DFT results

InAl<sub>7</sub>N<sub>8</sub> (Cm), W incorporated on the Al sublattice (W<sub>Al</sub>), ordered compound, not a random alloy, Wyckoff site 4b, 4 × N at d<sub>avg</sub> = 1.90 Å by r2SCAN meta-GGA (remark: this charge state isn't settled) => d<sub>NN</sub>(W–N) at q = 0 2.02 Å, W dopant offset from the lattice site at q = 0 0.24 Å, d<sub>NN</sub>(W–N) at q = -1 2.04 Å, W dopant offset from the lattice site at q = -1 0.29 Å
wurtzite gallium nitride (P6<sub>3</sub>mc), interstitial W atom (W<sub>i</sub>) by HSE06 hybrid DFT => d<sub>NN</sub>(W–N) at q = +5 1.77 Å, d<sub>NN</sub>(W–N) at q = +4 1.77 Å, d<sub>NN</sub>(W–N) at q = +3 2.05 Å, d<sub>NN</sub>(W–N) at q = +2 1.96 Å, d<sub>NN</sub>(W–N) at q = 0 2.03 Å